PBEsol run on NiSi2 (Fm-3m), biaxial ε∥ = +1%, (001) plane finished: lowest optical-branch frequency at the BZ center (negative for an imaginary mode) = 304.2 cm-1, phonon contribution to the basal-plane electrical resistivity at room temperature = 10.71 micro-ohm cm, e-ph resistivity at room temperature (I ∥ c) = 11.35 micro-ohm cm, electron-phonon interaction constant lambda = 0.271, electron mean free path at room temperature = 13.39 nm; vs expt.: unstrained NiSi2 (Fm-3m): resistivity 50 μΩ cm
PBEsol run on Ti2NbIr (P42/mmc) finished: lowest optical-branch frequency at the BZ center (negative for an imaginary mode) = 118.3 cm-1, phonon contribution to the basal-plane electrical resistivity at room temperature = 49.99 micro-ohm cm, e-ph resistivity at room temperature (I ∥ c) = 58.57 micro-ohm cm, electron-phonon interaction constant lambda = 0.730, electron mean free path at room temperature = 2.226 nm